With LAK, we obtain for Ti2PbBaO6 (I4mm, No. 107) (remark: doubtful: it includes the strain energy of another functional's geometry) an energy of mixing from PbTiO3 and BaTiO3 in the P4mm structure of 6.113 meV/atom.